Simulation summary

r2SCAN meta-GGA gives Zn5STe4 (space group R-3m, rhombohedral) a ρ of 6.565 g/cc, an average nearest-neighbor distance of 2.772 Å, a unit-cell parameter a of 3.932 Å, a c-axis length of 49.26 Å and a ⟨dNN⟩ (Zn site, 6-fold coordination) of 2.804 Å.
r2SCAN meta-GGA gives In4GeO4 (space group Cmc2_1, orthorhombic) a ΔEf of -1.2 eV atom⁻¹.
r2SCAN meta-GGA predicts that Li2ZnSiS4 (space group I-4, tetragonal) has a calculated min. direct gap of 3.905 eV.
MS-PBEl predicts that Mn2FePtPd2 (space group P4mm) (+3% uniaxial strain along [110]) (remark: not the ground state) has a reflectance (589 nm) of 53.35 %, a n(589 nm) of 2.483, an extinction coefficient κ (λ = 589 nm) of 3.026, a n(193 nm) of 1.110 and an extinction coefficient κ (λ = 193 nm) of 1.694.
DFT (PBEsol) predicts that PbSnTe2 (space group Pmm2, orthorhombic) has a volume per atom of 32 Å^3/atom.
HISS+SOC predicts that TaV2Ni6Zn3 (space group Cmmm) has a volume per atom of 12 Å^3/atom.
PET-OMat-S (machine-learned potential) predicts that RhCo3 (space group Imm2, orthorhombic) has a bulk modulus of 138 GPa.
r2SCAN meta-GGA predicts that NbRu2Zn (space group Fm-3m, cubic) has a ΔEf of -0.3 eV atom⁻¹.
DFT (PBEsol) predicts that NbSe (space group Cmcm, orthorhombic) has a bulk modulus of 165 GPa.
r2SCAN meta-GGA gives Fe4RhPd3 (space group P4/mmm) a volume per atom of 14 Å^3/atom.
DFT (PBEsol) predicts that KLaSn2O6 (space group P4/mmm) (+2.4% uniaxial strain along [100], other dimensions held) (remark: doubtful) has a directionally averaged hole effective mass (harmonic mean) of 1.850 mₑ.
GFN1-xTB (tight binding) gives Cu8Ga (space group I4/mmm) (+2% uniaxial strain along [001]) a total energy per atom referenced to zero strain of 0.553 meV per atom and a longitudinal stress in uniaxial tension (+) or compression (−) of 0.807 GPa.
DFT (PBEsol) gives BaAl2ZrO6 (space group P2_1/c, monoclinic) (-1.2% (001) biaxial strain) a volume per atom of 13 Å^3/atom.
MACE-MPA-0 (machine-learned potential) gives Ca2PtNi3 (space group R-3m, rhombohedral) a single-crystal elastic constant C44 of 47.03 GPa, a νH of 0.285, a longitudinal wave speed cL in a polycrystal of 4.525 km/s, an aggregate shear-wave velocity VS of 2.481 km/s and a Debye characteristic temperature from elastic data of 325.0 K.
evGW0@r2SCAN gives Na2CdSnCl6 (space group R3, rhombohedral) a calculated min. direct gap of 5.192 eV.
r2SCAN+rVV10 gives Pt3TiTeSe7 (space group P3m1, trigonal) (at 1 GPa) a unit-cell parameter a of 3.729 Å, a c-axis length of 21.63 Å, a ρ of 8.373 g/cc, an average nearest-neighbor distance of 2.546 Å and a ⟨dNN⟩ (Ti site, 6-fold coordination) of 2.593 Å.
DFT (PBEsol) gives Ta5Os (space group P4/mmm, tetragonal) a softest optical mode frequency at q = 0 (negative if unstable) of 82.68 cm^-1.
MACE-MPA-0 (machine-learned potential) gives In7P3As3Sb (space group Imm2) a Debye characteristic temperature from elastic data of 226.7 K.
PET-OMat-S (machine-learned potential) predicts that Mo6Pt7 (space group R-3m, rhombohedral) has a softest optical mode frequency at q = 0 (negative if unstable) of -54.01 cm^-1.
rev-vdW-DF2 predicts that HfZr2S2Te4 (space group Cm) (-1.2% biaxial strain in the (001) plane) has a volume per atom of 27 Å^3/atom.
HSE06 hybrid DFT gives MgBeSi2As4 (space group I-4, tetragonal) (-1% (001) biaxial strain) a calculated min. direct gap of 1.808 eV, a directionally averaged hole effective mass (harmonic mean) of 0.276 mₑ, a total energy per atom referenced to zero strain of 1.610 meV per atom and a direction-averaged in-plane stress σip (positive for tension) of -1.203 GPa.
DFT (PBEsol) predicts that YTiZrIr2 (space group I-4m2, tetragonal) has a volume per atom of 20 Å^3/atom.
SevenNet-0+D3(BJ) (machine-learned potential) predicts that LiScSn2O6 (space group R3, rhombohedral) has a softest optical mode frequency at q = 0 (negative if unstable) of 161.2 cm^-1.
HSE06+D3(BJ) predicts that CH3SnNO (space group Pnma, orthorhombic) (remark: doubtful: it includes the strain energy of another functional's geometry) has a ΔEf of -0.1 eV atom⁻¹.